Within PBEsol, Ba substituting for Sr (BaSr) in perovskite FeSrO₃ (1-in-7 replacement) is found to have a N(E) within ~0.4 eV of EF of 0.245 states/eV per atom, a spin polarisation near the Fermi level of -31.62 %, a total spin magnetic moment of the cell of 23.69 Bohr magnetons and a max. atomic spin moment ms of 2.686 Bohr magnetons.

Nb substituting for vanadium (Nb_V) (site 2 of 2) in Rh₅MoV₄ (#123) (25% Nb doping) was studied in r2SCAN+SOC, where its N(E) within ~0.4 eV of EF equals 0.929 states/eV per atom.

BiNb₅ (#12) was studied in TASK, where its N(E) within ~0.4 eV of EF equals 0.693 states/eV per atom.

A neutral Ti antisite on the Mo site (TiMo) in MoTi₃Si₄ (#36) (32-atom host supercell) was studied in r2SCAN, where its N(E) within ~0.4 eV of EF equals 0.510 states/eV per atom.

Within HSE06, B5N4As (Imm2) is found to have a N(E) within ~0.4 eV of EF of 0.007 states/eV per atom.

W₂TiCr₂N₅ (#156) was studied in r2SCAN, where its N(E) within ~0.4 eV of EF equals 0.629 states/eV per atom.

B substituting for C in Mo2AlC (R3m) (25% B) was studied in optB88-vdW, where its N(E) within ~0.4 eV of EF equals 0.561 states/eV per atom.

Na substituting for Sc in CrB-type ScSi (Cmcm) (1 in 14) was studied in SG4, where its N(E) within ~0.4 eV of EF equals 0.525 states/eV per atom.